crystal & system & theory & remark & FS segregation energy on the Ti side of the fracture (reference: substitutional solute in bulk Rh, negative = bound) [eV] \\
\hline
P solute at the CSL-matched Rh(111)‖Ti(0001) interface & one solute atom per 1.00 nm², matched at 16:13 surface cells, rotated by 13.9°, Ti strained by 1.6% and 1.6% & r2SCAN meta-GGA & not checked against measurements; an idealized interface, with no sites tried inside the Ti; the conductor would break within itself first & -1.80 \\